- K4NpTa3O12 (Im-3m): r2SCAN calculated band gap 1.01 eV
- tetragonal CmAsO4 (I41/a, #88): HSE06 calculated band gap 5.54 eV
- orthorhombic Ag4Zn5Sn (Immm, #71): r2SCAN calculated band gap 0.00 eV
- Ag2MnSnCl6 (R-3): HSE06 calculated band gap 3.82 eV
- Li6Ce2UN6 (P-31m): HSE06 calculated band gap 0.00 eV
- monoclinic Rb2Li2ZrO4 (C2/m, #12): HSE06 calculated band gap 5.10 eV
- monoclinic Rb3YF7 (Cm, #8): HSE06 calculated band gap 3.14 eV
- TlGeBrF6 (P1): HSE06 calculated band gap 2.16 eV
- tetragonal Rb2NpI5Cl (I4mm, #107): r²SCAN+rVV10 calculated band gap 1.38 eV
- triclinic lanthanum aluminate (LaAlO3) (P-1, #2): HSE06 calculated band gap 6.01 eV [measured: LaAlO3 (amorphous): band gap 5.6 eV]
- Au2SnTe3 (C2/m): r²SCAN+rVV10 calculated band gap 0.00 eV
- trigonal CsCaInCl6 (P312, #149): HSE06 calculated band gap 5.36 eV
- hexagonal Ti2SiN (P63/mmc, #194): r2SCAN calculated band gap 0.00 eV
- monoclinic Ag2NbF8 (C2/m, #12): HSE06 calculated band gap 0.00 eV
- C14H16O4 (P-1): r²SCAN+rVV10 calculated band gap 2.60 eV
- monoclinic CeSbOS2 (P21/m, #11): HSE06 calculated band gap 0.00 eV
- monoclinic Ba2PrRuO6 (C2/m, #12): HSE06 (remark: 4f levels left out) calculated band gap 2.37 eV
- monoclinic Li2MgZrTe4 (P2/m, #10): HSE06 calculated band gap 0.49 eV
- tetragonal Tl5Te2Br (I4/mcm, #140): HSE06 calculated band gap 0.32 eV
- rhombohedral BaAmCl6 (R-3, #148): r²SCAN+rVV10 calculated band gap 0.62 eV
- tetragonal LiCuU2O2Se2 (P-4m2, #115): HSE06 calculated band gap 1.38 eV
- monoclinic potassium aluminum sulfate (KAl(SO4)2) (C2/m, #12): HSE06 calculated band gap 7.85 eV
- monoclinic MnPd2Te3 (C2/m, #12): HSE06 calculated band gap 0.00 eV
- tetragonal Sc3Pd2 (P4/mmm, #123): r2SCAN calculated band gap 0.00 eV